First-principles data

DFT (r2SCAN) run on lithium carbonate (space group No. 36) finished: maximum thickness-extensional electromechanical coupling k_t² = 4.9 %, d_33,max = 5.7 pC/N, largest e_33 over all crystal orientations = 0.46 C m⁻², maximum longitudinal piezoelectric voltage coefficient = 111.7 mV m/N, d_h = 6.0 pC/N, largest shear component of the piezoelectric tensor d_ij = 12.3 pC/N
DFT (r2SCAN) run on NaSrCoH6 (space group F-43m) finished: maximum thickness-extensional electromechanical coupling k_t² = 1.0 %, d_33,max = 4.4 pC/N, largest e_33 over all crystal orientations = 0.23 C m⁻², maximum e31,f = 0.22 C m⁻², maximum longitudinal piezoelectric voltage coefficient = 61.0 mV m/N, maximum energy harvesting figure of merit e31,f²/ε = 0.7 GPa
DFT (r2SCAN) run on Zn3In2O6 (space group No. 160) finished: maximum thickness-extensional electromechanical coupling k_t² = 1.5 %, d_33,max = 3.9 pC/N, largest e_33 over all crystal orientations = 0.74 C m⁻², maximum longitudinal piezoelectric voltage coefficient = 23.0 mV m/N, d_h = 2.8 pC/N, largest shear component of the piezoelectric tensor d_ij = 3.9 pC/N
DFT (r2SCAN) run on LiGaO2 (space group I-42d) finished: maximum thickness-extensional electromechanical coupling k_t² = 3.0 %, d_33,max = 3.9 pC/N, largest e_33 over all crystal orientations = 0.60 C m⁻², maximum e31,f = 0.58 C m⁻², maximum longitudinal piezoelectric voltage coefficient = 63.9 mV m/N, maximum energy harvesting figure of merit e31,f²/ε = 5.4 GPa
DFT (r2SCAN) run on lithium tetrahydroberyllate (space group No. 7) finished: maximum thickness-extensional electromechanical coupling k_t² = 17.4 %, d_33,max = 30.5 pC/N, largest e_33 over all crystal orientations = 0.72 C m⁻², maximum e31,f = 0.70 C m⁻², maximum longitudinal piezoelectric voltage coefficient = 313.8 mV m/N, maximum energy harvesting figure of merit e31,f²/ε = 6.2 GPa
DFT (r2SCAN) run on rubidium iodate (space group No. 160) finished: maximum thickness-extensional electromechanical coupling k_t² = 29.1 %, d_33,max = 24.6 pC/N, largest e_33 over all crystal orientations = 1.07 C m⁻², maximum longitudinal piezoelectric voltage coefficient = 295.4 mV m/N, d_h = 26.3 pC/N, largest shear component of the piezoelectric tensor d_ij = 38.8 pC/N
DFT (r2SCAN) run on NaSrBrCl2 (space group P63mc) finished: maximum thickness-extensional electromechanical coupling k_t² = 25.5 %, d_33,max = 68.4 pC/N, largest e_33 over all crystal orientations = 0.80 C m⁻², maximum e31,f = 0.48 C m⁻², maximum longitudinal piezoelectric voltage coefficient = 488.3 mV m/N, maximum energy harvesting figure of merit e31,f²/ε = 2.3 GPa
DFT (r2SCAN) run on rhombohedral BTO finished: maximum thickness-extensional electromechanical coupling k_t² = 44.4 %, d_33,max = 164.4 pC/N, largest e_33 over all crystal orientations = 5.95 C m⁻², maximum e31,f = 11.00 C m⁻², maximum longitudinal piezoelectric voltage coefficient = 122.3 mV m/N, maximum energy harvesting figure of merit e31,f²/ε = 111.3 GPa